Simulation summary

formula & symmetry & case & method & remark & surface energy [J/m2] \\
\hline
(10$\bar{1}$)-oriented Sc3 Te5 Tl1 surface & C2/m, monoclinic & - & r²SCAN & - & 0.36 \\
(0001)-oriented Ba4 In1 Pt11 surface & R3m, rhombohedral & - & r²SCAN & - & 0.95 \\
AuVO3 & Fmmm & (010) surface & r²SCAN & - & 0.15 \\
(105)-oriented Be2 Si1 Te4 surface & I$\bar{4}$, tetragonal & - & r²SCAN+rVV10 & may be polar & 0.62 \\